First-principles data

crystal & symmetry & system & functional & remark & result \\
\hline
MnP-type IrSi & Pnma & r2SCAN structure, axes b < a < c & HSE06 + Boltzmann transport with a constant mean free path & the same calculation in r2SCAN missed its lab check; the lattice has imaginary phonons at 295 K in one or more functionals; so anisotropic that a polycrystal's value can lie far from the mean & low-field ordinary Hall constant at 295 K for a field applied along the a direction (positive if hole-like) 5.67 ×10⁻¹⁰ m³/C; ordinary R$_{H}$ at 295 K (H ∥ b, low-field limit, negative if electron-like) 6.58 ×10⁻¹⁰ m³/C; low-field ordinary Hall coefficient R$_{H}$ at 295 K for B ∥ c 3.75 ×10⁻¹⁰ m³/C; direction-averaged initial slope dρ_H/dB of the ordinary Hall resistivity at 295 K (negative if electron-like) 5.33 ×10⁻¹⁰ m³/C \\
δ-Ga$_{3}$Ni$_{5}$ & - & r2SCAN-optimized geometry with lattice parameters c < a < b & r2SCAN + Boltzmann transport with a constant relaxation time & this method missed its lab check on Hall coefficients for a constant mean free path; a component's sign depends on the scattering that is assumed & low-field ordinary Hall constant at 295 K for a field applied along the a direction (positive if hole-like) -0.327 ×10⁻¹⁰ m³/C; ordinary R$_{H}$ at 295 K (H ∥ b, low-field limit, negative if electron-like) -2.16 ×10⁻¹⁰ m³/C; low-field ordinary Hall coefficient R$_{H}$ at 295 K for B ∥ c 1.09 ×10⁻¹⁰ m³/C; direction-averaged initial slope dρ_H/dB of the ordinary Hall resistivity at 295 K (negative if electron-like) -0.466 ×10⁻¹⁰ m³/C \\
WAs2 & C2/m & r2SCAN structure, axes b < c < a & PBEsol + Boltzmann transport with a constant relaxation time & the same calculation in r2SCAN missed its lab check on Hall coefficients for a constant mean free path; a component's sign depends on the scattering that is assumed; so anisotropic that a polycrystal's value can lie far from the mean & direction-averaged initial slope dρ_H/dB of the ordinary Hall resistivity at 295 K (negative if electron-like) -1.86 ×10⁻¹⁰ m³/C \\
MAX-phase GaTi$_{2}$C & - & r2SCAN lattice parameters and atomic positions & r2SCAN + SOC + Boltzmann transport with a constant mean free path & the same calculation in r2SCAN missed its lab check; the mean Hall coefficient's sign depends on the scattering that is assumed; so anisotropic that a polycrystal's value can lie far from the mean & low-field ordinary Hall constant at 295 K for a field applied along the a direction (positive if hole-like) 0.315 ×10⁻¹⁰ m³/C; low-field ordinary Hall coefficient R$_{H}$ at 295 K for B ∥ c 2.06 ×10⁻¹⁰ m³/C; direction-averaged initial slope dρ_H/dB of the ordinary Hall resistivity at 295 K (negative if electron-like) 0.897 ×10⁻¹⁰ m³/C \\
LiPtGa2 & Fm-3m & r2SCAN structure & LAK + Boltzmann transport with a constant mean free path & the same calculation in r2SCAN missed its lab check & low-field Hall coefficient R$_{0}$ at T = 295 K 2.08 ×10⁻¹⁰ m³/C \\
orthorhombic Rh-Ga compound RhGa$_{3}$ & Cmcm, no. 63 & geometry optimized at the r²SCAN level, axis convention a < c < b & r2SCAN + Boltzmann transport with a constant relaxation time & this method missed its lab check on Hall coefficients for a constant mean free path & low-field ordinary Hall constant at 295 K for a field applied along the a direction (positive if hole-like) 5.45 ×10⁻¹⁰ m³/C; ordinary R$_{H}$ at 295 K (H ∥ b, low-field limit, negative if electron-like) 3.23 ×10⁻¹⁰ m³/C; low-field ordinary Hall coefficient R$_{H}$ at 295 K for B ∥ c 2.21 ×10⁻¹⁰ m³/C; direction-averaged initial slope dρ_H/dB of the ordinary Hall resistivity at 295 K (negative if electron-like) 3.63 ×10⁻¹⁰ m³/C \\
Zr6PtSb2 & P-62m & r2SCAN structure & PBEsol + Boltzmann transport with a constant relaxation time & the same calculation in r2SCAN missed its lab check on Hall coefficients for a constant mean free path; so anisotropic that a polycrystal's value can lie far from the mean & low-field ordinary Hall constant at 295 K for a field applied along the a direction (positive if hole-like) -0.376 ×10⁻¹⁰ m³/C; low-field ordinary Hall coefficient R$_{H}$ at 295 K for B ∥ c 15.3 ×10⁻¹⁰ m³/C; direction-averaged initial slope dρ_H/dB of the ordinary Hall resistivity at 295 K (negative if electron-like) 4.83 ×10⁻¹⁰ m³/C \\
orthorhombic TaRuP (tantalum ruthenium phosphide) & Pnma, no. 62 & relaxed using the r2SCAN functional, b the shortest axis and c the longest & HSE06 + Boltzmann transport with a constant relaxation time & the same calculation in r2SCAN missed its lab check on Hall coefficients for a constant mean free path; a component's sign depends on the scattering that is assumed; so anisotropic that a polycrystal's value can lie far from the mean & low-field ordinary Hall constant at 295 K for a field applied along the a direction (positive if hole-like) -2.42 ×10⁻¹⁰ m³/C; ordinary R$_{H}$ at 295 K (H ∥ b, low-field limit, negative if electron-like) -8.51 ×10⁻¹⁰ m³/C; low-field ordinary Hall coefficient R$_{H}$ at 295 K for B ∥ c -15.3 ×10⁻¹⁰ m³/C; direction-averaged initial slope dρ_H/dB of the ordinary Hall resistivity at 295 K (negative if electron-like) -8.74 ×10⁻¹⁰ m³/C \\
tetragonal Pt$_{5}$InAs (platinum indium arsenide) & P4/mmm, no. 123 & r2SCAN lattice parameters and atomic positions & r2SCAN + SOC + Boltzmann transport with a constant relaxation time & the same calculation in r2SCAN missed its lab check on Hall coefficients for a constant mean free path; a component's sign depends on the scattering that is assumed & low-field ordinary Hall constant at 295 K for a field applied along the a direction (positive if hole-like) 14.2 ×10⁻¹⁰ m³/C; low-field ordinary Hall coefficient R$_{H}$ at 295 K for B ∥ c 2.00 ×10⁻¹⁰ m³/C; direction-averaged initial slope dρ_H/dB of the ordinary Hall resistivity at 295 K (negative if electron-like) 10.2 ×10⁻¹⁰ m³/C \\
tetragonal Au-Tl compound AuTl$_{2}$ & I4/mcm, no. 140 & r2SCAN lattice parameters and atomic positions & PBEsol + Boltzmann transport with a constant mean free path & the same calculation in r2SCAN missed its lab check & low-field ordinary Hall constant at 295 K for a field applied along the a direction (positive if hole-like) -3.29 ×10⁻¹⁰ m³/C; low-field ordinary Hall coefficient R$_{H}$ at 295 K for B ∥ c -1.15 ×10⁻¹⁰ m³/C; direction-averaged initial slope dρ_H/dB of the ordinary Hall resistivity at 295 K (negative if electron-like) -2.58 ×10⁻¹⁰ m³/C \\
LuIrGe & Pnma & r2SCAN structure, axes b < a < c & PBEsol + Boltzmann transport with a constant relaxation time & the same calculation in r2SCAN missed its lab check on Hall coefficients for a constant mean free path; the mean Hall coefficient's sign depends on the scattering that is assumed & low-field ordinary Hall constant at 295 K for a field applied along the a direction (positive if hole-like) 7.66 ×10⁻¹⁰ m³/C; ordinary R$_{H}$ at 295 K (H ∥ b, low-field limit, negative if electron-like) 3.31 ×10⁻¹⁰ m³/C; low-field ordinary Hall coefficient R$_{H}$ at 295 K for B ∥ c -4.03 ×10⁻¹⁰ m³/C; direction-averaged initial slope dρ_H/dB of the ordinary Hall resistivity at 295 K (negative if electron-like) 2.31 ×10⁻¹⁰ m³/C \\
hexagonal Pd$_{2}$As (palladium arsenide) & P$\bar{6}$2m, no. 189 & r2SCAN lattice parameters and atomic positions & HSE06 + Boltzmann transport with a constant mean free path & the same calculation in r2SCAN missed its lab check & low-field ordinary Hall constant at 295 K for a field applied along the a direction (positive if hole-like) 0.125 ×10⁻¹⁰ m³/C; low-field ordinary Hall coefficient R$_{H}$ at 295 K for B ∥ c 0.335 ×10⁻¹⁰ m³/C; direction-averaged initial slope dρ_H/dB of the ordinary Hall resistivity at 295 K (negative if electron-like) 0.195 ×10⁻¹⁰ m³/C \\
hexagonal PbTaSe$_{2}$ (lead tantalum selenide) & P$\bar{6}$m2, no. 187 & r2SCAN lattice parameters and atomic positions & HSE06 + Boltzmann transport with a constant relaxation time & the same calculation in r2SCAN missed its lab check on Hall coefficients for a constant mean free path; the lattice has imaginary phonons at 295 K in one or more functionals; a component's sign depends on the scattering that is assumed; so anisotropic that a polycrystal's value can lie far from the mean & low-field ordinary Hall constant at 295 K for a field applied along the a direction (positive if hole-like) 1.77 ×10⁻¹⁰ m³/C; low-field ordinary Hall coefficient R$_{H}$ at 295 K for B ∥ c -0.678 ×10⁻¹⁰ m³/C; direction-averaged initial slope dρ_H/dB of the ordinary Hall resistivity at 295 K (negative if electron-like) 0.955 ×10⁻¹⁰ m³/C \\
antiperovskite InSc$_{3}$N & - & r2SCAN lattice parameters and atomic positions & LAK + Boltzmann transport with a constant relaxation time & the same calculation in r2SCAN missed its lab check on Hall coefficients for a constant mean free path & low-field Hall coefficient R$_{0}$ at T = 295 K -4.30 ×10⁻¹⁰ m³/C \\
tetragonal Nb-Ga compound Nb$_{5}$Ga$_{3}$ & I4/mcm, no. 140 & r2SCAN lattice parameters and atomic positions & LAK + Boltzmann transport with a constant mean free path & the same calculation in r2SCAN missed its lab check; a component's sign depends on the scattering that is assumed; may not be converged; so anisotropic that a polycrystal's value can lie far from the mean & low-field ordinary Hall constant at 295 K for a field applied along the a direction (positive if hole-like) 2.06 ×10⁻¹⁰ m³/C; low-field ordinary Hall coefficient R$_{H}$ at 295 K for B ∥ c 2.02 ×10⁻¹⁰ m³/C; direction-averaged initial slope dρ_H/dB of the ordinary Hall resistivity at 295 K (negative if electron-like) 2.04 ×10⁻¹⁰ m³/C \\
hexagonal VSi$_{2}$ & - & r2SCAN lattice parameters and atomic positions & HSE06 + Boltzmann transport with a constant mean free path & the same calculation in r2SCAN missed its lab check & low-field ordinary Hall constant at 295 K for a field applied along the a direction (positive if hole-like) 0.093 ×10⁻¹⁰ m³/C; low-field ordinary Hall coefficient R$_{H}$ at 295 K for B ∥ c 3.57 ×10⁻¹⁰ m³/C; direction-averaged initial slope dρ_H/dB of the ordinary Hall resistivity at 295 K (negative if electron-like) 1.25 ×10⁻¹⁰ m³/C \\